Task: estimate the vdW-DF-cx result for In3Ag2Au4 in C2/m, #12 (remark: doubtful: it relaxed to a cell whose proportions differ from the given one's by over 8%).
Answer: formation energy per atom -0.10 eV per atom

Q: What does optPBE-vdW give for Cu2Ca2BaSi2 in R-3m, #166?
A: The formation energy per atom is -0.35 eV per atom.

Task: estimate the r2SCAN result for ordered Zn0.5Hg0.5Se0.5Te0.5 in P3m1, #156.
Answer: formation energy per atom -0.42 eV per atom

Task: estimate the HSE06 result for GaTiBr6 in R-3, #148 (remark: doubtful: it includes the strain energy of another functional's geometry).
Answer: formation energy per atom -1.03 eV per atom

Q: What does r2SCAN+D3(BJ)-ATM give for ordered WSe1.5Te0.25S0.25 in P1, #1 (remark: doubtful: it includes the strain energy of another functional's geometry)?
A: The formation energy per atom is -0.50 eV per atom.

Task: estimate the LDA result for GaAgTeS in I2_12_12_1, #24 (remark: doubtful: it includes the strain energy of another functional's geometry).
Answer: formation energy per atom -0.33 eV per atom

Q: What does rev-vdW-DF2 give for Cd3SeTe2 in P-3m1, #164?
A: The formation energy per atom is -0.33 eV per atom.

Task: estimate the MACE-MPA-0 (machine-learned potential) result for Cu3Co2W3 in P-62m, #189.
Answer: formation energy per atom 0.25 eV per atom

Task: estimate the vdW-DF-C09 result for Sc6PAs5 in C2/m, #12 (remark: doubtful: it includes the strain energy of another functional's geometry).
Answer: formation energy per atom -1.51 eV per atom

Q: What does PBEsol give for Sc3FeIn in Pm-3m?
A: The formation energy per atom is -0.10 eV per atom.

Q: What does rVV10 give for C42H24N16Se2 in P-1, #2?
A: The formation energy per atom is 0.09 eV per atom.

Q: What does PBEsol give for In2CuAsSe2 in I-4m2, #119?
A: The formation energy per atom is -0.32 eV per atom.

Q: What does RPA@r2SCAN give for TlNaCsPO4 in I-4, #82?
A: The formation energy per atom is -2.08 eV per atom.

Q: What does BEEF-vdW give for Mn2Cu3 in I4/mmm (remark: not the ground state; doubtful: it includes the strain energy of another functional's geometry)?
A: The formation energy per atom is 0.11 eV per atom.

Q: What does optB88-vdW give for HfCrIr2 in P2/m (remark: doubtful: it includes the strain energy of another functional's geometry)?
A: The formation energy per atom is -0.50 eV per atom.

Q: What does PBEsol give for SnAg2BaSe3Te in P1, #1?
A: The formation energy per atom is -0.65 eV per atom.

Task: estimate the PET-OMat-S (machine-learned potential) result for CdAg2GeSeTe3 in Aem2, #39 (Cm configuration, 42% heteroatomic pairs).
Answer: formation energy per atom -0.21 eV per atom

Task: estimate the r2SCAN result for Ti3Si5Ge in C2, #5.
Answer: formation energy per atom -0.48 eV per atom

Task: estimate the LAK result for Ni2PtTiSi4 in Pm, #6 (remark: doubtful: it includes the strain energy of another functional's geometry).
Answer: formation energy per atom -0.35 eV per atom

Task: estimate the PBEsol result for Li3SbSe4 in I4/mmm.
Answer: formation energy per atom -0.67 eV per atom

Task: estimate the PBEsol result for Sc4Ir2Zn in R-3m.
Answer: formation energy per atom -0.71 eV per atom

Task: estimate the HSE06 result for Sn2STe in R-3m (remark: doubtful: it includes the strain energy of another functional's geometry).
Answer: formation energy per atom -0.28 eV per atom

Task: estimate the r2SCAN result for Ni7Au2 in P-62m.
Answer: formation energy per atom 0.19 eV per atom

Q: What does PET-OMat-S (machine-learned potential) give for Ga3Al3N3P2As in P1, #1?
A: The formation energy per atom is -0.50 eV per atom.